Calculated properties

compound  space group  system  lab value  functional  remark  top optical phonon [cm-1]
NaLuO2  P63/mmc  -  -  PBEsol  without LO-TO splitting  505
MnFeGa2  Fm-3m  -  -  PET-OMat-S (machine-learned potential)  without LO-TO splitting  242
Ga2Al3As5  I-4m2  -  -  PBEsol  without LO-TO splitting  385
VMnIn  I4mm  -  -  LDA  without LO-TO splitting  322
Cd5S2Se2Te  R3m  -  -  PBEsol  without LO-TO splitting  227
CaCl2-type platinic oxide  -  under uniaxial strain of -4.5% in the [001] direction  unstrained PtO2 (α, P-3m1): highest zone-centre phonon 560 cm⁻¹ (Eg, highest of Raman-active modes only, Raman scattering)  PBEsol  without LO-TO splitting  703
WMoSiGe3  Cm  under uniaxial strain of +0.5% in the [100] direction  -  MACE-MPA-0 (machine-learned potential)  without LO-TO splitting  308
LiCuC2  P4/mmm  -  -  rev-vdW-DF2  without LO-TO splitting  1963
HfAuZn2  F-43m  -  -  HSE06  without LO-TO splitting  164
ZnHfAs2  R-3m  -  -  SevenNet-l3i5 (machine-learned potential)  without LO-TO splitting  205
KRbMg3GeP4  P2  +2.4% strain along [001], no Poisson relaxation  -  PET-MAD-S 1.6+D3(BJ) (machine-learned potential)  without LO-TO splitting  385
CsAlTe2  C2  on the lattice of CsGaTe2  -  PBEsol  without LO-TO splitting  361
Li3CeBi2  P-3m1  (10-10) in-plane biaxial strain of -1.5%  -  r2SCAN  without LO-TO splitting  363
In2Te2BrI  Cm  -  -  PET-OMat-S+D3(BJ) (machine-learned potential)  without LO-TO splitting  220
ZrMoSe4  C2/m  -  -  rVV10  without LO-TO splitting  262
ZrWN  P31m  -  -  MACE-MPA-0 (machine-learned potential)  without LO-TO splitting  418